Calculated properties

Formula, System, Theory, Remark, Result
Si-site vacancy close to the interface of a HfO₂/SiO₂ bilayer on Si(110), "2.7 Å into the Si from interface 4, the lower (110) face of Si against SiO2, at a site bonded to 4 Si", HSE06, one site in one model; one charge is only metastable; a nearby site is lower; a lower state of another sort isn't counted; not converged with the cell's size; this method missed its lab check, "+2/+1 trap level above the silicon valence band edge -0.01 eV; thermodynamic transition level (+2/+1), energy below the conduction band minimum of Si 1.14 eV; Fermi level above the amorphous HfO₂ VBM at which charge states +2 and +1 have equal formation energy 2.57 eV; CTL (+2/+1) depth below the a-HfO₂ CBM 2.99 eV; Fermi level above the amorphous SiO₂ VBM at which charge states +2 and +1 have equal formation energy 3.57 eV; CTL (+2/+1) depth below the a-SiO₂ CBM 3.90 eV"
near-interface Si vacancy in SiO₂/Si(111), "8.0 Å from interface 1 into the Si, bonded to 4 Si atoms", HISS, one site in one model; one charge is only metastable; the same calculation in HSE06 missed its lab check, +2/+1 trap level above the silicon valence band edge -0.01 eV